Relaxed structures from a DFT study of the reaction SiH2Cl2 → SiH2Cl* + Cl* (dissociative adsorption) on bare Al(111)

They can include metastable forms and reference structures, such as a clean host or a free molecule. Learned potentials proposed many of the starting structures, and made any amorphous part.

A slab (Al64Cl2H2Si), relaxed in r2SCAN+rVV10 with the first 32 atoms held:
69
Lattice="11.281 0 0 -5.6405 9.7696 0 0 0 25" pbc="T T F"
Al 0 1.628 6
Al 2.82 1.628 6
Al 5.641 1.628 6
Al 8.461 1.628 6
Al -1.41 4.071 6
Al 1.41 4.071 6
Al 4.23 4.071 6
Al 7.051 4.071 6
Al -2.82 6.513 6
Al 0 6.513 6
Al 2.82 6.513 6
Al 5.641 6.513 6
Al -4.23 8.956 6
Al -1.41 8.956 6
Al 1.41 8.956 6
Al 4.23 8.956 6
Al 1.41 0.814 8.303
Al 4.23 0.814 8.303
Al 7.051 0.814 8.303
Al 9.871 0.814 8.303
Al 0 3.257 8.303
Al 2.82 3.257 8.303
Al 5.64 3.257 8.303
Al 8.461 3.257 8.303
Al -1.41 5.699 8.303
Al 1.41 5.699 8.303
Al 4.23 5.699 8.303
Al 7.051 5.699 8.303
Al -2.82 8.141 8.303
Al 0 8.141 8.303
Al 2.82 8.141 8.303
Al 5.641 8.141 8.303
Al 2.788 0.021 10.638
Al 5.636 0.002 10.562
Al -1.412 2.447 10.564
Al 1.423 2.429 10.573
Al 4.212 2.427 10.585
Al 7.05 2.443 10.571
Al -0.012 4.887 10.578
Al 2.822 4.883 10.565
Al 5.648 4.876 10.575
Al 8.46 4.879 10.581
Al -4.221 7.337 10.586
Al -1.426 7.328 10.58
Al 1.398 7.324 10.562
Al 4.229 7.346 10.58
Al 5.639 9.739 10.642
Al 2.837 9.76 10.584
Al 5.67 1.626 12.844
Al -0.02 1.66 12.829
Al 2.797 6.495 12.841
Al 5.65 6.503 12.846
Al 8.458 1.636 12.865
Al -1.417 4.081 12.891
Al 1.407 4.076 12.863
Al 4.239 4.087 12.864
Al 7.059 4.072 12.889
Al -2.818 6.504 12.902
Al -0.009 6.503 12.888
Al -1.4 8.934 12.858
Al 1.393 8.945 12.858
Al 2.869 1.675 13.083
Al -4.235 8.94 13.051
Al 4.176 8.929 13.099
Si 0.935 0.038 15.377
Cl 2.944 1.398 15.421
Cl 4.346 8.752 15.423
H 0.194 1.302 15.63
H -4.344 9.147 16.658

A slab (Al64Cl2H2Si), relaxed in r2SCAN+rVV10 with the first 32 atoms held:
69
Lattice="11.281 0 0 -5.6405 9.7696 0 0 0 25" pbc="T T F"
Al 0 1.628 6
Al 2.82 1.628 6
Al 5.64 1.628 6
Al 8.461 1.628 6
Al -1.41 4.071 6
Al 1.41 4.071 6
Al 4.23 4.071 6
Al 7.051 4.071 6
Al -2.82 6.513 6
Al 0 6.513 6
Al 2.82 6.513 6
Al 5.64 6.513 6
Al -4.23 8.956 6
Al -1.41 8.956 6
Al 1.41 8.956 6
Al 4.23 8.956 6
Al 1.41 0.814 8.303
Al 4.23 0.814 8.303
Al 7.051 0.814 8.303
Al 9.871 0.814 8.303
Al 0 3.257 8.303
Al 2.82 3.257 8.303
Al 5.64 3.257 8.303
Al 8.461 3.257 8.303
Al -1.41 5.699 8.303
Al 1.41 5.699 8.303
Al 4.23 5.699 8.303
Al 7.051 5.699 8.303
Al -2.82 8.141 8.303
Al 0 8.141 8.303
Al 2.82 8.141 8.303
Al 5.64 8.141 8.303
Al 5.643 -0.001 10.588
Al 8.459 0 10.59
Al 11.278 -0.001 10.578
Al 1.409 2.446 10.578
Al 4.234 2.444 10.58
Al 7.052 2.443 10.59
Al 9.867 2.445 10.586
Al -2.82 4.884 10.591
Al -0.001 4.886 10.59
Al 2.82 4.887 10.587
Al 5.642 4.884 10.589
Al -1.408 7.325 10.589
Al 1.41 7.327 10.589
Al 4.228 7.326 10.587
Al 7.051 7.323 10.58
Al -2.818 9.768 10.576
Al 0 1.628 12.884
Al 2.82 1.628 12.88
Al 5.641 1.628 12.903
Al 8.462 1.628 12.908
Al -1.409 4.07 12.908
Al 1.411 4.071 12.903
Al 4.23 4.071 12.9
Al 7.051 4.071 12.909
Al -2.82 6.513 12.904
Al 0 6.513 12.909
Al 2.82 6.513 12.909
Al 5.64 6.513 12.901
Al -4.23 8.956 12.881
Al -1.41 8.956 12.902
Al 1.411 8.955 12.909
Al 4.23 8.955 12.903
H 0.101 1.636 15.978
Cl 2.913 1.85 16.544
Cl -4.504 8.783 16.548
Si 1.077 1.026 16.901
H 0.743 1.236 18.319

A slab (Al64Cl2H2Si), relaxed in r2SCAN+rVV10 with the first 32 atoms held:
69
Lattice="11.281 0 0 -5.6405 9.7696 0 0 0 25" pbc="T T F"
Al 0 1.628 6
Al 2.82 1.628 6
Al 5.641 1.628 6
Al 8.461 1.628 6
Al -1.41 4.071 6
Al 1.41 4.071 6
Al 4.23 4.071 6
Al 7.051 4.071 6
Al -2.82 6.513 6
Al 0 6.513 6
Al 2.82 6.513 6
Al 5.641 6.513 6
Al -4.23 8.956 6
Al -1.41 8.956 6
Al 1.41 8.956 6
Al 4.23 8.956 6
Al 1.41 0.814 8.303
Al 4.23 0.814 8.303
Al 7.051 0.814 8.303
Al 9.871 0.814 8.303
Al 0 3.257 8.303
Al 2.82 3.257 8.303
Al 5.64 3.257 8.303
Al 8.461 3.257 8.303
Al -1.41 5.699 8.303
Al 1.41 5.699 8.303
Al 4.23 5.699 8.303
Al 7.051 5.699 8.303
Al -2.82 8.141 8.303
Al 0 8.141 8.303
Al 2.82 8.141 8.303
Al 5.641 8.141 8.303
Al 2.821 0.001 10.567
Al 11.267 0.019 10.606
Al -1.392 2.437 10.591
Al 1.396 2.432 10.58
Al 7.049 2.444 10.563
Al 4.232 2.474 10.597
Al -2.824 4.89 10.576
Al -0.001 4.886 10.575
Al 2.849 4.869 10.607
Al 5.615 4.871 10.596
Al -4.226 7.323 10.569
Al -1.41 7.325 10.577
Al 1.402 7.32 10.574
Al 4.232 7.338 10.564
Al -0.006 9.768 10.574
Al 2.828 9.764 10.567
Al 2.828 1.621 12.843
Al 8.447 1.629 12.839
Al 5.647 6.516 12.84
Al -4.215 8.945 12.848
Al 5.647 1.623 12.857
Al -1.421 4.092 12.872
Al 1.393 4.074 12.862
Al 7.055 4.071 12.858
Al -2.817 6.517 12.89
Al -0.01 6.518 12.893
Al 2.809 6.526 12.852
Al -1.409 8.948 12.885
Al 1.397 8.952 12.869
Al 0.003 1.649 13.036
Al 4.214 8.939 12.963
Al 4.23 4.073 13.229
Cl 4.202 4.123 15.42
Si -0.272 1.294 15.476
Cl 4.394 9.152 15.676
H -1.197 2.196 16.216
H 0.941 1.117 16.32

A slab (Al64Cl2H2Si), relaxed in r2SCAN+rVV10 with the first 32 atoms held:
69
Lattice="11.281 0 0 -5.6405 9.7696 0 0 0 25" pbc="T T F"
Al 0 1.628 6
Al 2.82 1.628 6
Al 5.641 1.628 6
Al 8.461 1.628 6
Al -1.41 4.071 6
Al 1.41 4.071 6
Al 4.23 4.071 6
Al 7.051 4.071 6
Al -2.82 6.513 6
Al 0 6.513 6
Al 2.82 6.513 6
Al 5.641 6.513 6
Al -4.23 8.956 6
Al -1.41 8.956 6
Al 1.41 8.956 6
Al 4.23 8.956 6
Al 1.41 0.814 8.303
Al 4.23 0.814 8.303
Al 7.051 0.814 8.303
Al 9.871 0.814 8.303
Al 0 3.257 8.303
Al 2.82 3.257 8.303
Al 5.64 3.257 8.303
Al 8.461 3.257 8.303
Al -1.41 5.699 8.303
Al 1.41 5.699 8.303
Al 4.23 5.699 8.303
Al 7.051 5.699 8.303
Al -2.82 8.141 8.303
Al 0 8.141 8.303
Al 2.82 8.141 8.303
Al 5.641 8.141 8.303
Al -0.001 0.033 10.607
Al -1.385 2.428 10.596
Al 1.382 2.428 10.597
Al 4.23 2.442 10.567
Al 7.052 2.449 10.569
Al -0.001 4.883 10.563
Al 2.824 4.88 10.574
Al 5.642 4.886 10.577
Al 8.458 4.879 10.576
Al -1.414 7.346 10.591
Al 1.411 7.337 10.566
Al 4.241 7.323 10.574
Al 7.05 7.326 10.575
Al -0.009 9.748 10.606
Al -2.804 9.763 10.58
Al 2.81 9.766 10.564
Al 2.823 1.638 12.843
Al 5.642 1.647 12.849
Al 8.455 1.633 12.84
Al 0.007 6.501 12.839
Al -1.412 4.074 12.859
Al 1.412 4.078 12.858
Al 4.237 4.076 12.885
Al 7.046 4.072 12.89
Al -2.834 6.493 12.871
Al 2.83 6.503 12.869
Al 5.641 6.503 12.893
Al -4.225 8.938 12.862
Al 4.225 8.939 12.852
Al -1.429 8.948 13.036
Al 1.433 8.949 12.962
Al -0.002 1.627 13.229
Cl -0.039 1.565 15.42
Si -0.983 8.886 15.476
Cl 1.159 9.006 15.676
H -1.298 7.631 16.212
H 4.198 0.252 16.321

A slab (Al64Cl2H2Si), relaxed in r2SCAN+rVV10 with the first 32 atoms held:
69
Lattice="11.281 0 0 -5.6405 9.7696 0 0 0 25" pbc="T T F"
Al 0 1.628 6
Al 2.82 1.628 6
Al 5.641 1.628 6
Al 8.461 1.628 6
Al -1.41 4.071 6
Al 1.41 4.071 6
Al 4.23 4.071 6
Al 7.051 4.071 6
Al -2.82 6.513 6
Al 0 6.513 6
Al 2.82 6.513 6
Al 5.641 6.513 6
Al -4.23 8.956 6
Al -1.41 8.956 6
Al 1.41 8.956 6
Al 4.23 8.956 6
Al 1.41 0.814 8.303
Al 4.23 0.814 8.303
Al 7.051 0.814 8.303
Al 9.871 0.814 8.303
Al 0 3.257 8.303
Al 2.82 3.257 8.303
Al 5.64 3.257 8.303
Al 8.461 3.257 8.303
Al -1.41 5.699 8.303
Al 1.41 5.699 8.303
Al 4.23 5.699 8.303
Al 7.051 5.699 8.303
Al -2.82 8.141 8.303
Al 0 8.141 8.303
Al 2.82 8.141 8.303
Al 5.641 8.141 8.303
Al 0 0.009 10.568
Al 2.817 0.01 10.583
Al 5.636 0.033 10.601
Al 8.461 0 10.568
Al -1.4 2.442 10.575
Al 1.416 2.426 10.617
Al 4.25 2.427 10.611
Al 7.031 2.435 10.602
Al -2.819 4.883 10.576
Al -0.002 4.884 10.571
Al 2.82 4.877 10.561
Al 5.646 4.889 10.57
Al -1.41 7.324 10.576
Al 1.404 7.332 10.573
Al 4.231 7.324 10.573
Al 7.051 7.322 10.577
Al 1.403 4.106 12.85
Al -0.021 1.626 12.949
Al 8.475 1.621 12.868
Al -1.407 4.079 12.883
Al 4.238 4.094 12.853
Al 7.056 4.084 12.865
Al -2.818 6.504 12.885
Al -0.002 6.518 12.887
Al 2.823 6.519 12.872
Al 5.638 6.516 12.888
Al -4.239 8.928 12.856
Al -1.412 8.94 12.86
Al 1.423 8.947 12.864
Al 4.235 8.948 12.875
Al 2.839 1.624 12.954
Al 5.667 1.632 13.24
H 0.239 1.614 14.939
Si 1.772 1.641 15.184
Cl 5.588 1.612 15.431
H 1.943 0.501 16.126
Cl 1.977 3.382 16.313

A slab (Al64Cl2H2Si), relaxed in r2SCAN+rVV10 with the first 32 atoms held:
69
Lattice="11.281 0 0 -5.6405 9.7696 0 0 0 25" pbc="T T F"
Al 0 1.628 6
Al 2.82 1.628 6
Al 5.64 1.628 6
Al 8.461 1.628 6
Al -1.41 4.071 6
Al 1.41 4.071 6
Al 4.23 4.071 6
Al 7.051 4.071 6
Al -2.82 6.513 6
Al 0 6.513 6
Al 2.82 6.513 6
Al 5.64 6.513 6
Al -4.23 8.956 6
Al -1.41 8.956 6
Al 1.41 8.956 6
Al 4.23 8.956 6
Al 1.41 0.814 8.303
Al 4.23 0.814 8.303
Al 7.051 0.814 8.303
Al 9.871 0.814 8.303
Al 0 3.257 8.303
Al 2.82 3.257 8.303
Al 5.64 3.257 8.303
Al 8.461 3.257 8.303
Al -1.41 5.699 8.303
Al 1.41 5.699 8.303
Al 4.23 5.699 8.303
Al 7.051 5.699 8.303
Al -2.82 8.141 8.303
Al 0 8.141 8.303
Al 2.82 8.141 8.303
Al 5.64 8.141 8.303
Al 0 0.012 10.581
Al 2.819 0.027 10.589
Al 8.459 0.016 10.572
Al 1.42 2.42 10.632
Al 4.207 2.435 10.601
Al 7.067 2.44 10.586
Al 9.874 2.422 10.619
Al 0 4.875 10.566
Al 2.823 4.886 10.568
Al 5.641 4.879 10.574
Al 8.458 4.886 10.57
Al -1.414 7.325 10.573
Al 1.41 7.323 10.573
Al 4.23 7.319 10.573
Al 7.052 7.32 10.574
Al -0.001 9.767 10.564
Al -1.42 4.103 12.848
Al -4.226 8.937 12.843
Al 4.22 8.932 12.838
Al 5.645 1.618 12.86
Al 1.419 4.102 12.851
Al 4.234 4.086 12.862
Al 7.047 4.085 12.87
Al -2.822 6.515 12.888
Al -0.001 6.518 12.878
Al 2.819 6.516 12.886
Al 5.64 6.507 12.882
Al -1.403 8.946 12.858
Al 1.405 8.944 12.862
Al 0.002 1.619 12.996
Al 8.434 1.623 13.044
Al 2.845 1.626 13.218
Cl 2.719 1.627 15.443
Si -0.333 1.612 15.455
Cl 8.724 1.625 15.562
H -0.072 0.389 16.256
H -0.062 2.807 16.293
